DFT results

DFT (r2SCAN) run on CeEuCu4Si4 [P4/mmm] finished: net magnetization = 0.60 μB/atom
DFT (r2SCAN) run on Eu3O4Br [Cmcm] finished: shear modulus μ = 34.7 GPa, elastic modulus (E) = 93.0 GPa, lateral contraction ratio ν = 0.34, mass density = 6.79 g/cc, incompressibility K = 97.1 GPa, universal elastic anisotropy (A_U) = 1.5 [experiment: Eu3O4Br (orthorhombic): density 6.8 g/cm³]